Computed values

GGA-PBEsol predicts that the band of the umbrella of CH3 bonded to O (one mode per cell) at the reacting site after the step O-HfCl3* + MeOH → O-HfCl2(OMe)* + HCl (earlier: HfCl4 binds at O-H and loses Cl as HCl) on α-cristobalite SiO2(101) with 4.9 single silanols per nm² (1.6 nm² cell) (remark: not checked against measurements; the product may have lower forms; rough, from few k-points) has an in-plane infrared intensity I_x + I_y per cell of 0.9 km/mol.